DFT results

When K2BeO2 (space group P2_1/c) is calculated with r2SCAN meta-GGA, the density is 2.50 g/cm³, the energy above competing phases is 22 meV/atom and the cohesive energy is 4.22 eV/atom.
We ran r2SCAN meta-GGA on MgPt2TiO4 (space group C2/m) and found that its density is 9.52 g/cm³, its energy above competing phases is 99 meV/atom, its cohesive energy is 5.69 eV/atom and its states at Fermi level is 0.12 per eV per atom.
When ZrPSe (space group P4/nmm) is calculated with r²SCAN+rVV10, the density is 5.69 g/cm³, the energy above competing phases is 14 meV/atom, the cohesive energy is 5.40 eV/atom and the states at Fermi level is 0.24 per eV per atom.
When Na2ZnF4 (space group Pbca) is calculated with r2SCAN meta-GGA, the density is 3.56 g/cm³, the energy above competing phases is 18 meV/atom and the cohesive energy is 3.83 eV/atom.
We ran r2SCAN meta-GGA on La2PdAu (space group P2_1/m) and found that its density is 9.07 g/cm³, its energy above competing phases is 4 meV/atom, its cohesive energy is 4.71 eV/atom and its states at Fermi level is 0.80 per eV per atom.
We ran r2SCAN meta-GGA on BaTiSi3O9 (space group P-6c2) and found that its density is 3.66 g/cm³, its energy above competing phases is -21 meV/atom and its cohesive energy is 6.51 eV/atom. When BaTiSi3O9 (P-6c2) is measured, the density is 3.65 g/cm³ (benitoite, 298 K).
When CdGeI3 (space group P-31m) is calculated with r²SCAN+D4, the density is 4.92 g/cm³ and the energy above competing phases is 266 meV/atom.
We ran r²SCAN+rVV10 on In2HfI6 (space group P2_1/c) and found that its density is 5.55 g/cm³, its energy above competing phases is -22 meV/atom and its cohesive energy is 3.12 eV/atom.
We ran r2SCAN meta-GGA on calcium orthovanadate (space group C2/m) and found that its density is 3.46 g/cm³, its energy above competing phases is 0 meV/atom and its cohesive energy is 6.02 eV/atom. Measurements on Ca3V2O8 (II, trigonal, R3c) find a density of 3.172 g/cm³.
When LaIr2Ga2 (space group P4/nmm) is calculated with GGA-PBE, the density is 11.40 g/cm³, the energy above competing phases is -35 meV/atom, the cohesive energy is 5.55 eV/atom and the states at Fermi level is 0.44 per eV per atom.
We ran r2SCAN meta-GGA on CaPd6Sn (space group Fm-3m) and found that its density is 10.10 g/cm³, its cohesive energy is 4.27 eV/atom and its states at Fermi level is 0.598 per eV per atom.
We ran r2SCAN meta-GGA on LaTeS (space group Cmce) and found that its density is 5.41 g/cm³, its energy above competing phases is 14 meV/atom and its cohesive energy is 4.99 eV/atom.
When Ba5W2O11 (space group C2/m) is calculated with r²SCAN+rVV10, the density is 7.10 g/cm³ and the cohesive energy is 6.28 eV/atom.
When zirconium monosulfide (space group P4/nmm) is calculated with r2SCAN meta-GGA, the density is 5.68 g/cm³, the energy above competing phases is 197 meV/atom, the cohesive energy is 5.99 eV/atom and the states at Fermi level is 0.67 per eV per atom.
We ran r²SCAN+rVV10 on LiTa2S4 (space group P-3m1) and found that its density is 6.87 g/cm³, its energy above competing phases is 29 meV/atom, its cohesive energy is 5.70 eV/atom and its states at Fermi level is 0.33 per eV per atom.
We ran r2SCAN meta-GGA on cadmium pyrophosphate (space group C2/m) and found that its density is 4.82 g/cm³, its energy above competing phases is -26 meV/atom and its cohesive energy is 4.74 eV/atom. In the lab, Cd2P2O7 (P-1) shows a density of 4.965 g/cm³.
We ran r2SCAN meta-GGA on TbCoC2 (space group Amm2) and found that its density is 8.37 g/cm³, its energy above competing phases is 9 meV/atom and its states at Fermi level is 0.34 per eV per atom.
When Ti2Hg2O (space group P-3m1) is calculated with r2SCAN meta-GGA, the density is 10.78 g/cm³, the energy above competing phases is 98 meV/atom, the cohesive energy is 3.72 eV/atom and the states at Fermi level is 0.29 per eV per atom.
We ran r2SCAN meta-GGA on BaSm2PtO5 (space group P4/mbm) and found that its density is 8.96 g/cm³ and its energy above competing phases is -33 meV/atom.
We ran r2SCAN meta-GGA on MoB2P4 (space group P63/mmc) and found that its density is 4.21 g/cm³ and its cohesive energy is 4.96 eV/atom.
We ran r²SCAN+rVV10 on TlHf2Te4 (space group R3m) and found that its density is 8.33 g/cm³, its energy above competing phases is 26 meV/atom, its cohesive energy is 4.49 eV/atom and its states at Fermi level is 0.50 per eV per atom.
When thallous phosphate (space group P6_3) is calculated with r2SCAN meta-GGA, the density is 7.34 g/cm³, the energy above competing phases is -190 meV/atom and the cohesive energy is 4.31 eV/atom.
When BaCuGe (space group Pnma) is calculated with r2SCAN meta-GGA, the density is 5.75 g/cm³, the energy above competing phases is 18 meV/atom, the cohesive energy is 3.73 eV/atom and the states at Fermi level is 0.47 per eV per atom.
We ran r2SCAN meta-GGA on ThUSb2 (space group P4/mmm) and found that its density is 9.16 g/cm³, its energy above competing phases is -3 meV/atom, its cohesive energy is 5.04 eV/atom and its states at Fermi level is 0.58 per eV per atom.